First-principles data

[HISS] Ca₂Pb₃As₃O₁₂Br (P6₃/m, #176): electron effective mass = 0.89 electron masses
[DFT-PBEsol] AgZnPS₃O (P1, #1): electron effective mass = 0.29 electron masses
[DFT-r2SCAN] MgCd₃ZnS₃Se₂ (Cm, #8): electron effective mass = 0.17 electron masses
[DFT-r2SCAN] WSSe (Pnma, #62) (remark: doubtful): electron effective mass = 0.53 electron masses